Simulation summary

With r²SCAN, we obtain for cuprous oxide (Cu<sub>2</sub>O) (Imma) an elastic constant (C44) of 5.4 GPa, an elastic constant (C55) of 4.3 GPa and an elastic constant (C66) of 26.4 GPa. Calculations on LiAl2(OH)6Cl (P63/mcm) with r2SCAN+rVV10 yield a mean Bader charge (Li) of 0.90 e, a mean Bader charge (Al) of 2.60 e, a mean Bader charge (O) of -1.50 e, a mean Bader charge (H) of 0.62 e and a mean Bader charge (Cl) of -0.78 e. With r²SCAN, we obtain for calcium magnesium silicide (CaMgSi) (Pnma) an electron effective mass of 0.50 electron masses. With r2SCAN+rVV10, we obtain for the calcium lead iodide Ca<sub>2</sub>PbI<sub>6</sub> (R-3m) a formation energy of -1.48 eV per atom. With r2SCAN+rVV10, we obtain for the cesium bismuth selenide CsBiSe<sub>2</sub> (R3m) an energy above hull of 8 meV/atom, a cohesive energy of 3.10 eV/atom, a density of 6.19 g/cm³ and a formation energy with spin-orbit coupling of -0.840 eV/atom. Calculations on C-type GaP3O9 (Cc) with r²SCAN yield a distance to the next valence band of 0.00 eV. With r²SCAN, we obtain for LaPdCuGa intermetallic (R3m) a quadrupole coupling size (Pd) of 195 MHz, a highest NQR line (Pd) of 58.6 MHz, a field gradient Vzz (Cu) of 6.73 ×10²¹ V/m², a field gradient's asymmetry (Cu) of 0.00, a quadrupole coupling size (Cu) of 35.8 MHz and a highest NQR line (Cu) of 17.9 MHz. Calculations on ScMg<sub>2</sub>Zn<sub>6</sub> intermetallic (P6/mmm) with r²SCAN yield a colour CIELAB (L*) of 87, a colour CIELAB (a*) of 3, a colour CIELAB (b*) of 6 and a colour CIELAB (C*) of 7. Calculations on Lu3Ni5O12 (Ia-3d) with r2SCAN+U yield a magnetic moment of 0.00 μB per atom. With r²SCAN, we obtain for LaPt3Ga5 (Pnma) a nearest neighbours (Pt–Ga) of 2.50 Å and a nearest neighbours (La–Ga) of 3.26 Å. Calculations on the iron sulfide Fe<sub>3</sub>S (I-4) with r²SCAN yield a resistivity times mean free path along worst axis of 63.9 ×10⁻¹⁶ Ω m² and a spin polarisation of current of 34 %. Calculations on Ta6Nb5Pt (Immm) with r²SCAN yield a volume of 17.6 Å³ per atom.